Relaxed structures from a DFT study of these cases:
- N on O's site with added H near the interface of amorphous Al2O3 on amorphous In3GaZn2O8
- N on O's site near the interface of amorphous Al2O3 on amorphous In3GaZn2O8

They can include metastable forms and reference structures, such as a clean host or a free molecule. Learned potentials proposed many of the starting structures, and made any amorphous part.

A periodic cell (Al52Ga10In30O158Zn20), relaxed in r2SCAN:
270
Lattice="11 0 0 0 11 0 0 0 26.1985" pbc="T T T"
O 7.614 9.331 0.246
O 0.372 9.96 0.197
In 8.224 3.315 0.459
In 2.594 3.694 0.566
O 5.589 7.096 0.591
Zn 6.895 0.088 0.705
Zn 3.555 0.322 0.714
O 9.233 5.019 0.846
Ga 5.778 5.2 0.992
In 0.091 5.92 1.11
In 3.535 7.408 1.132
In 9.472 8.955 1.056
O 6.011 3.007 1.17
O 1.374 7.615 1.174
O 3.89 5.171 1.339
Zn 0.038 2.537 1.673
O 3.265 9.649 1.69
O 3.272 2.04 1.829
O 9.191 2.154 1.896
Zn 1.347 9.562 1.967
O 0.954 4.194 2.261
O 9.751 7.235 2.357
O 5.948 10.903 2.408
O 0.879 0.802 2.533
Zn 8.588 5.534 2.613
O 6.671 5.56 2.618
O 8.95 10.298 2.641
In 5.313 1.931 2.842
O 4.151 7.232 3.173
Zn 4.027 5.098 3.301
Ga 10.411 0.092 3.438
Ga 2.354 1.569 3.426
In 4.315 9.553 3.488
Zn 8.788 2.606 3.72
O 0.276 9.374 3.684
O 9.383 4.456 4.039
O 3.767 0.562 4.125
O 4.741 3.527 4.115
Ga 10.151 7.795 4.09
In 7.357 10.482 4.073
O 7.059 1.719 4.179
In 6.464 6.848 4.346
In 0.552 4.532 4.396
O 5.958 8.983 4.627
O 9.991 1.3 4.722
O 2.592 5.239 4.719
O 1.785 2.671 4.764
O 8.466 7.869 4.841
O 0.319 6.671 4.945
Zn 3.095 7.02 4.913
O 3.167 8.867 5.259
Zn 1.38 9.525 5.313
In 6.23 3.076 5.582
O 6.976 5.097 5.558
O 4.949 6.659 5.906
In 3.142 3.855 6.149
O 7.924 10.442 6.114
Zn 3.635 0.597 6.156
In 8.956 4.788 6.208
O 1.757 0.114 6.37
Zn 0.842 2.013 6.427
O 10.859 3.918 6.36
In 9.068 1.083 6.606
O 4.525 2.312 6.599
O 10.921 8.984 6.589
In 4.925 8.564 6.676
O 8.011 2.875 6.752
Zn 0.264 6.947 6.916
In 8.728 8.595 6.94
Zn 5.862 5.509 7.275
O 9.357 6.572 7.338
O 4.662 10.485 7.392
O 10.769 0.991 7.797
O 2.024 2.971 7.782
Ga 0.601 10.333 7.762
O 4.136 4.729 7.89
O 6.804 8.561 7.884
In 6.5 10.782 8.376
O 8.258 0.815 8.543
O 7.219 4.968 8.493
O 1.219 6.357 8.488
O 4.115 7.921 8.607
In 3.994 2.636 8.785
O 9.56 9.429 8.948
O 5.898 1.736 9.024
In 7.635 2.934 8.956
Zn 8.988 5.685 9.109
O 1.542 9.519 9.059
In 0.496 3.369 9.2
O 0.192 5.613 9.272
In 3.268 6.022 9.342
In 3.604 9.919 9.333
O 3.114 0.896 9.497
O 9.444 3.8 9.735
In 6.144 7.717 9.749
In 9.485 0.358 10.15
O 5.675 9.8 10.163
O 2.079 4.289 10.412
O 8.148 7.079 10.406
Ga 9.468 8.39 10.44
O 0.092 1.615 10.527
O 5.098 6.175 10.578
O 4.633 3.239 10.732
Zn 1.371 8.576 10.724
Zn 1.841 0.766 10.9
O 7.918 1.764 10.982
Zn 5.907 1.855 11.077
O 2.509 7.026 11.1
O 10.819 7.598 11.39
O 2.526 9.964 11.575
Ga 3.154 3.473 11.719
In 0.936 5.759 11.701
O 9.379 9.829 11.673
In 9.271 2.963 11.912
Zn 5.662 10.025 12.143
Zn 8.067 6.341 12.239
O 2.359 1.957 12.377
O 10.846 4.126 12.409
In 4.248 6.727 12.371
O 5.402 0.816 12.595
O 5.957 8.19 12.584
O 7.925 4.528 12.696
O 3.245 4.888 12.885
Ga 9.949 8.997 13.254
O 10.204 1.591 13.363
O 8.643 7.644 13.52
Ga 1.033 1.633 13.582
In 2.519 9.497 13.597
O 0.751 5.849 13.916
O 0.626 8.549 13.913
O 3.48 7.678 13.978
O 5.535 3.447 14.125
Ga 5.974 1.526 14.191
Al 7.233 4.003 14.227
Al 0.016 4.304 14.167
O 7.715 2.275 14.409
O 1.51 0.121 14.492
Zn 3.826 4.21 14.539
In 6.975 8.522 14.464
O 1.153 3.083 14.727
O 6.422 10.511 14.699
O 9.442 9.973 14.793
Al 0.714 7.167 15.002
In 9.248 1.06 15.192
O 9.652 4.419 15.287
O 7.24 5.482 15.333
O 3.066 9.389 15.726
Al 3.646 7.64 15.823
O 4.069 5.755 15.879
O 10.163 7.252 15.891
O 5.633 7.639 15.909
O 5.336 1.449 16.016
Al 8.94 5.934 15.95
O 1.944 6.856 16.191
Al 1.835 10.558 16.194
O 3.115 3.493 16.308
Al 9.725 8.986 16.261
Al 5.763 5.822 16.405
Al 6.274 10.984 16.386
Al 1.305 2.648 16.496
O 8.037 8.462 16.535
O 10.507 2.064 16.625
Al 2.443 5.192 16.709
O 7.963 0.325 16.829
O 2.12 1.139 16.87
O 0.3 9.741 16.874
Al 4.626 2.773 16.968
O 0.765 4.319 17.059
Al 9.837 3.635 17.206
O 5.75 4.138 17.215
O 5.531 9.778 17.41
Al 6.559 8.228 17.468
O 8.893 5.191 17.574
O 8.089 2.864 17.712
O 3.863 7.723 17.843
O 6.619 6.386 17.938
Al 7.297 4.405 18.077
O 2.615 10.247 18.227
Al 7.967 1.238 18.329
Al 4.092 9.373 18.324
O 4.226 2.001 18.474
O 2.612 5.288 18.46
Al 0.845 9.605 18.607
Al 2.567 1.104 18.703
O 1.473 2.552 18.804
Al 2.72 6.952 18.946
Al 1.131 4.356 19.031
O 6.501 0.601 19.132
O 10.227 3.486 19.072
O 1.336 7.993 19.128
O 6.852 8.511 19.23
O 10.152 9.075 19.217
O 9.344 0.895 19.374
O 0.074 5.745 19.417
O 0.782 0.18 19.516
Al 10.901 1.854 19.482
Al 7.222 6.779 19.67
O 7.49 4.703 19.834
Al 9.455 5.012 19.856
Al 10.67 7.425 19.873
Al 5.09 1.517 19.959
O 8.933 6.78 20.009
O 4.545 9.332 20.123
Al 9.489 10.337 20.221
Al 6.396 9.966 20.252
O 3.348 0.863 20.41
O 3.423 6.775 20.553
O 5.934 6.364 20.848
O 1.839 4.289 20.878
O 5.921 2.8 20.953
O 7.984 10.182 21.042
O 0.436 1.859 21.232
Al 6.149 4.604 21.277
Al 4.835 7.742 21.284
Al 0.954 0.143 21.398
O 5.578 0.327 21.358
O 2.085 9.777 21.524
Al 3.792 10.451 21.452
O 9.827 4.587 21.552
Al 2.951 5.459 21.623
O 0.162 7.389 21.593
O 10.421 10.342 21.699
Al 1.385 3.04 22.03
O 6.179 8.749 21.957
O 4.37 4.533 22.184
Al 6.52 1.63 22.263
Al 1.712 8.096 22.361
Al 0.113 5.682 22.454
O 8.185 2.197 22.623
O 3.631 8.211 22.589
Al 7.581 9.519 22.624
O 7.19 4.771 22.796
O 1.88 6.238 22.792
Al 8.829 3.998 22.898
O 2.764 2.354 22.965
O 0.593 3.938 23.269
O 3.965 10.855 23.272
O 0.985 0.36 23.399
Al 10.478 9.948 23.397
O 7.04 0.012 23.545
Al 4.157 3.325 23.467
O 8.997 8.828 23.457
O 5.599 2.301 23.662
O 9.836 5.794 23.721
Al 2.618 0.799 23.832
O 0.764 8.748 23.845
O 5.026 6.359 24.092
Al 8.542 1.424 24.213
Al 6.559 5.64 24.22
Al 4.152 7.822 24.207
Al 5.408 10.724 24.296
Al 9.262 7.285 24.363
O 9.298 3.246 24.542
O 9.823 0.233 24.558
O 7.577 6.991 24.824
O 5.405 9.023 24.789
Al 0.019 3.717 24.892
O 4.016 3.303 25.25
Al 0.489 0.543 25.373
O 2.838 7.977 25.358
O 2.301 0.606 25.516
O 7.47 1.646 25.636
Al 5.678 2.502 25.575
O 6.552 4.457 25.555
Al 1.062 8.34 25.593
O 5.171 0.664 25.8
O 1.067 4.816 25.805
O 10.317 7.613 25.764
Al 6.565 8.107 25.775
O 0.337 2.25 25.908
